DFT results

Formula, Space group, Method, Alloy formation enthalpy from the R3̄m parent compounds GeP and SnP [meV per atom]
ordered Sn₀.₇₅Ge₀.₂₅P, "C2/m, monoclinic", r²SCAN+D3(BJ), 19.27